Compound; Space group; System; Theory; Result
aluminum monoxycarbide; R-3m; at 6 GPa; r²SCAN; "lowest optical phonon frequency at Γ (imaginary shown as negative) 158.0 cm^-1; lattice thermal conductivity at room temperature, averaged over x, y and z 21.29 W m⁻¹ K⁻¹; κ_lat ⊥ c at room temperature 22.37 W m⁻¹ K⁻¹; direction-averaged lattice contribution to the thermal conductivity at room temperature with every element isotopically pure 21.32 W m⁻¹ K⁻¹"
GeSi10C; P3m1; +1.5% biaxial strain in the (11-20) plane; GFN1-xTB (tight binding); lowest optical phonon frequency at Γ (imaginary shown as negative) 43.34 cm^-1
HgRb2F5; P4/mmm; on the lattice of Cs2HgF5; PBEsol; lowest optical phonon frequency at Γ (imaginary shown as negative) -48.23 cm^-1
VHfSi2O7; C2; -; HISS; lowest optical phonon frequency at Γ (imaginary shown as negative) 148.4 cm^-1